Computed values

Compound	Space group	Method	Remark	Magnetic moment [μ_B/atom]
InTaS₄	P2₁/c	r2SCAN+rVV10	-	0.0
YCu₅S₄	C2/c	r2SCAN+rVV10	-	0.0
CsAsTe	I4̄	r2SCAN+rVV10	-	0.0
LaYTiO₅	Pnma	DFT (r2SCAN)	-	0.0
Sn2VO4F	P21/c	r2SCAN+rVV10	the magnetic order is undecided	0.2
Zr₂(CN₂)N₂	P3̄m1	DFT (r2SCAN)	-	0.0
MoF6	Pnma	r2SCAN+U+rVV10	-	0.0
AgMo₂O₂(PO₄)(P₂O₇)	P2₁/c	r2SCAN+U	-	0.0
LiBaH₃	Pm3̄m	DFT (r2SCAN)	-	0.0
Hf₄Ta₂C₃N₂	R3̄m	DFT (r2SCAN)	-	0.0
VTe3	Cmcm	r2SCAN+rVV10	-	0.0
CdCr₂SeS₃	Imm2	DFT (r2SCAN)	-	0.9
Be₃Bi₂P₄	P1̄	r2SCAN+rVV10	-	0.0
MgVO₂	R3̄m	r2SCAN+U	-	0.0
InGaSb₄	F222	r2SCAN+rVV10	-	0.0
BeMnS₂	R3m	DFT (r2SCAN)	-	0.0
Ir₂VO₇	P2₁/c	r2SCAN+rVV10	the magnetic order is undecided	0.0
Li₂Hg₂Te₃	R3̄m	optB86b-vdW	-	0.0
Zr3Be3Si2B	P-62m	DFT (r2SCAN)	-	0.0
Mn₃RuIr₂Si₃	Amm2	DFT (r2SCAN)	-	1.4
LuMnCoSi₂	P4/nmm	DFT (PBEsol)	-	0.0
PtGe₃	Cmce	DFT (r2SCAN)	-	0.0
YGa₃Ge	I4/mmm	DFT (r2SCAN)	-	0.0
Cr(OH)Cl₂·H₂O	I4₁	r2SCAN+U	-	0.4
In₂SnO₅	P6₃/mmc	r2SCAN+rVV10	-	0.0
ScVIr₅SnB₂	Pmc2₁	DFT (r2SCAN)	-	0.0
InGa2AlO6	P2/m	DFT (r2SCAN)	-	0.0
B-phase VO₂	-	r2SCAN+rVV10	-	0.3
ScVMoO7	P21/c	r2SCAN+rVV10	-	0.0
Pd₅Te₄	P2₁	r2SCAN+rVV10	-	0.0
Cr₂IrSe₅	C2/m	r2SCAN+rVV10	the magnetic order is undecided	0.0
Y2Zn2TaN5	R-3m	DFT (r2SCAN)	-	0.0